DFT (r2SCAN) predicts that Cs$_{2}$O$_{3}$Sn$_{2}$ (Pmmn) has a calculated smallest valence-to-conduction band separation at the same k-point of 1.62 eV.

r2SCAN+U predicts that Co$_{3}$MnO$_{4}$ (I4/mmm) has a mean atomic volume of 10.0 Å³ per atom.

Boltzmann equation in PET-MAD, on a structure that the potential relaxed and DFT didn't predicts that CuKTe (P6$_{3}$/mmc) (temperature: 300) has a proportion of lattice thermal conductivity due to interband phonon tunnelling at 300 K (Boltzmann transport, machine-learned interatomic potential) of 3 %, a 4ph share of the total scattering rate of heat-carrying phonons at 300 K (phonon BTE with an ML potential) of 14 % and a MLIP-BTE mean free path Λ$_{50}$ at 50% thermal conductivity accumulation at 300 K of 21.7 nm.

r2SCAN, of the electrons alone gives I$_{2}$Pb (P4$_{2}$/nmc) a birefringence of 0.120 and a refractive index n of 2.516. Measurements on I2Pb (P-3m1) find a refractive index of 2.7.

r2SCAN+rVV10 predicts that Mg2NiPdSb2 (P-4m2) has a heat of formation of -0.55 eV per atom.

DFT (PBEsol) predicts that AuCHf$_{2}$ (P6$_{3}$/mmc) has an electron-phonon resistivity at 300 K of 36.2 μΩ·cm.

DFT (PBEsol) predicts that Au$_{2}$KSb$_{2}$Sr (P$\bar{3}$m1) has a phonon-limited resistivity along the most conductive direction at 300 K of 13.62 μΩ·cm, a ρ$_{max}$/ρ$_{min}$ over crystal directions of 1383.26, a phonon contribution to the electrical resistivity at 77 K (Ziman formula) of 4.24 μΩ·cm, a temperature coefficient of resistivity (TCR) due to electron-phonon scattering at 300 K of 0.35 % per K, a Drude transport lifetime τ$_{tr}$ at T = 300 K of 19.0 fs and a DFT-PBEsol intraband plasma frequency of 3.55 eV.

hybrid DFT (HSE06) predicts that PbS$_{2}$Sn (R3m) has a calculated smallest valence-to-conduction band separation at the same k-point of 0.25 eV.

r2SCAN, of the electrons alone, at long wavelengths predicts that B$_{2}$Be$_{2}$O$_{7}$Th (Pmn2$_{1}$) has a refractive index n of 1.957 and a birefringence of 0.052.

hybrid DFT (HSE06) gives KN$_{2}$P (I$\bar{4}$2d) a calculated smallest valence-to-conduction band separation at the same k-point of 5.27 eV.

DFT (r2SCAN) predicts that MgPd$_{2}$Sn (Fm$\bar{3}$m) has a heat of formation of -0.66 eV per atom.

r2SCAN, of the electrons alone, at long wavelengths gives AuCa$_{2}$LiP$_{2}$ (Pnma) a refractive index n of 3.201 and a birefringence of 0.263.